| crystal | space group | case | functional | result |
|---|---|---|---|---|
| Nb3Rh | Pm-3n | - | r2SCAN, Reuss's bound at 300 K | bulk modulus in the Reuss approximation at T = 300 K from the r2SCAN meta-GGA 208.0 GPa |
| tetragonal Ag2ZnSiTe4 | No. 121 | (001) facet | r2SCAN+rVV10 | surface formation energy 0.41 J/m2 |
| orthorhombic ordered Ga0.25Al0.75N | No. 31 | - | HSE06 | mean atomic volume 10.6 Å^3/atom |
| trigonal MgAl2Si2 | No. 164 | - | optB86b-vdW | mean atomic volume 19.1 Å^3/atom |
| monoclinic Cu2NiSiO5 | No. 12 | - | HSE06, on the structure from r2SCAN+U, of the electrons alone, at long wavelengths | refractive index anisotropy (Δn) 0.083; index of refraction 1.905 |
| rhombohedral ordered Mg0.5Cd0.5Te0.5S0.5 | No. 160 | - | HSE06 | calculated minimum vertical gap between the valence and conduction bands 1.61 eV; bandgap calculated with spin–orbit coupling (SOC) 1.30 eV |
| orthorhombic Sm3NiSi2 | No. 62 | (101) facet | r²SCAN | work function 2.81 eV |
| cubic OsIr3 | No. 221 | - | r²SCAN | mean atomic volume 14.1 Å^3/atom |
| monoclinic Ba4Cu2O7 | No. 12 | temperature: 900, bands: hse06, carriers: electrons, doping: 19 | strained cells' levels (r2SCAN, without spin-orbit coupling) | conduction-band deformation potential 0.9 eV |
| tetragonal CaGaN | No. 129 | - | r2SCAN, with independent particles | extinction coefficient κ of the film at a wavelength of 193 nm 1.56; n_film(193 nm) 1.58 |
| orthorhombic BiNiTe | No. 31 | (110) facet, no spin | r2SCAN+rVV10 | work function 4.51 eV |
| hexagonal AlHf4N3 | No. 194 | (10-12) facet | r²SCAN | surface formation energy 2.10 J/m2 |
| orthorhombic Na2Zn2Si2O7 | No. 40 | - | r²SCAN | formation energy per atom -2.42 eV/atom |
| CdGa4Sb4Se | Imm2 | - | HSE06 with spin-orbit coupling | HSE06 lowest direct band gap minus fundamental band gap, both including spin–orbit coupling 0.00 eV |
| monoclinic MoPd7 | No. 12 | spin-orbit: if heavy | isotropic Eliashberg theory in r2SCAN | r2SCAN-based isotropic Migdal–Eliashberg critical temperature corrected for spin-orbit interaction where applicable 0.0 K |
| tetragonal Zn3BeS4 | No. 121 | - | r2SCAN, quasi-harmonic to first order | r²SCAN orientation-averaged coefficient of linear thermal expansion at 300 K 7.3 ×10⁻⁶ K⁻¹; mean αL (r²SCAN, 300–1000 K) 8.5 ×10⁻⁶ K⁻¹; r2SCAN-calculated mean Grüneisen constant at 300 K 0.91; thermal pressure coefficient αK_T at 300 K calculated with r²SCAN 1.78 MPa/K |